{"compound": "Al8Ni7Co", "space_group": "#47", "system": "-1% biaxial strain in the (001) plane", "method": "MACE-MPA-0 (machine-learned potential)", "ΔE vs. the undeformed cell [meV atom⁻¹]": 1.253, "mean biaxial stress (tension positive) [GPa]": -1.627}
{"compound": "H2NbBiO6", "space_group": "#148", "method": "DFT-PBE", "remark": "doubtful", "hole effective mass m_h* harmonically averaged over directions [m_e]": 0.934}
{"compound": "Rh2Cu", "space_group": "I4/mcm", "system": "+0.5% biaxial strain in the (100) plane", "method": "MACE-MPA-0 (machine-learned potential)", "V/N [Å^3/atom]": 13.7}
{"compound": "Ba2Ni3AgO6", "space_group": "Fmmm", "method": "PBE+U", "V/N [Å^3/atom]": 15.0}